Calculated properties

Q: What does LDA give for LaLuO₃ (P3m1)?
A: The CBM effective mass is 1.09 mₑ.

Q: What does LDA give for InGaO₃ (R3̄) (at a pressure of 16 GPa)?
A: The CBM effective mass is 0.22 mₑ.

Q: What does PBE give for monoclinic Li₂TiO₃ ((100) biaxial strain, ε = -1%)?
A: The CBM effective mass is 1.75 mₑ.

Task: estimate the WC+SOC result for an ultrathin sheet of BiTeI.
Answer: CBM effective mass 0.44 mₑ